DFT results

r²SCAN run on Pd3PtSi4 [Pm] finished: E_f = -0.56 eV per atom
r2SCAN+rVV10 run on CaMgBi [I4/mmm, #139] finished: minimum magnesium–bismuth bond distance d_min = 3.15 angstrom, minimum calcium–bismuth bond distance d_min = 3.24 angstrom